First-principles data

formula & system & theory & remark & saddle-point energy relative to the isolated reactants [eV] & transition-state energy relative to the adsorbed state [eV] & change in transition-state energy on inhibition, inhibited minus uninhibited, most favourable site on each surface [eV] & final-state energy with products adsorbed, relative to reactants at infinite separation [eV] & E(separated products) − E(separated reactants) [eV] \\
\hline
model SiOCH: methylated a-SiO₂, 2.8 Si-CH₃ nm⁻², 1.4 OH nm⁻² & reaction O-H* + Ru(EtCp)2 → O-Ru(EtCp)* + EtCpH (Ru(EtCp)2 = bis(ethylcyclopentadienyl)ruthenium) at a full inhibitor layer of butylphosphonic acid (bound by BuPO3H2 + OH* → PC4H10O3* + H2O; 0.7 per nm²), surface cell area 1.45 nm² & HSE06-D3(BJ)//r2SCAN+rVV10 & not checked against measurements; one patch of a glass that a learned potential made; the slab may have a lower form & 1.86 & 2.88 & 0.62 & 1.11 & 2.40 \\